Crystal  Symmetry  Case  Method  Remark  Result
LuScN<sub>2</sub>  P3m1  -  PET-OMat-S (machine-learned potential)  -  elastic constant C44 140.3 GPa; Poisson's ratio (Hill average) 0.196; longitudinal speed of sound in a polycrystal 6.716 km/s; transverse speed of sound in a polycrystal 4.131 km/s; elastic Debye temperature 585.0 K
Sn<sub>2</sub>SiGe<sub>2</sub>  R3m  -  rev-vdW-DF2  -  formation energy 0.08 eV per atom
Bi2LuO4F  C2/m  -  r2SCAN+D3(BJ)-ATM  -  volume 14.2 Å³ per atom
ZnYGaSe<sub>2</sub>STe  P1  in the ZnInGaSe<sub>2</sub>STe lattice  HISS  without LO-TO splitting  highest zone-center phonon frequency 351 cm⁻¹
LaBiO2I2  P4mm  -  HSE06+D3(BJ)  -  volume 23.9 Å³ per atom
Ta<sub>4</sub>Re  R-3m  -  MACE-MPA-0 (machine-learned potential)  -  lowest optical phonon at the zone centre (negative if imaginary) 132.5 cm⁻¹
Ni<sub>4</sub>Se<sub>3</sub>O  I-42m  -  PBEsol  doubtful: it relaxed to a cell whose proportions differ from the given one's by over 8%  calculated band gap 0.00 eV
Ba<sub>2</sub>PbGeO<sub>6</sub>  P2<sub>1</sub>  -  HSE06  doubtful: it includes the strain energy of another functional's geometry  formation energy -1.97 eV per atom
NbSn<sub>2</sub>PtSe<sub>8</sub>  P2/m  -  rVV10  -  formation energy -0.38 eV per atom
MgSe<sub>2</sub>  R-3m  -  PET-OMat-S (machine-learned potential)  -  volume 25.5 Å³ per atom
Ga<sub>2</sub>AlP<sub>2</sub>As  P-3m1  pressure: 1.5 GPa  PBEsol  -  lattice constant a 3.582 Å; lattice constant c 9.069 Å; density 4.998 g/cm³; mean distance to the nearest neighbour 2.535 Å; shortest distance from Ga to its first shell of neighbours 2.507 Å; longest distance from Ga to its first shell of neighbours 2.660 Å
Nb<sub>3</sub>VSn<sub>2</sub>  Amm2  in the HfNb<sub>3</sub>Sn<sub>2</sub> lattice  r2SCAN  -  mean distance to the nearest neighbour 2.898 Å; mean distance from the V site to its 14 nearest neighbours 3.150 Å
HfSi<sub>2</sub>GeSe<sub>8</sub>  Cmm2  -  HSE06  -  calculated band gap 0.00 eV
AuMg<sub>5</sub>  P-62m  -  PET-OMat-S (machine-learned potential)  -  shear modulus (Hill average) 25.84 GPa; Young's modulus (Hill average) 65.54 GPa; elastic constant C11 75.78 GPa; elastic constant C12 30.74 GPa; elastic constant C13 29.65 GPa; elastic constant C33 94.64 GPa
AlSb  F-43m  -1.2% biaxial strain in the (001) plane  PET-MAD-S 1.6 (machine-learned potential)  -  energy relative to the unstrained cell 2.032 meV/atom; mean in-plane stress, positive in tension -0.897 GPa
ScZrRuRh  F-43m  -  PBEsol+DMFT  -  largest lasting moment of a d shell in the paramagnet 0.030 μB; largest instantaneous moment of a d shell 1.452 μB; mass enhancement of the quasiparticles 1.072